formula & space group & case & method & remark & ΔE$_{sub}$ [eV] \\
\hline
t-ZrO$_2$ & - & Nb$_\text{Zr}$ center, 1-in-8 replacement & SCAN & doubtful: it includes the strain energy of another functional's geometry & 3.82 \\
WSiC2 & P3m1 & Al substituting for Si (site 2 of 3), 1 in 12 & PBE & - & 0.09 \\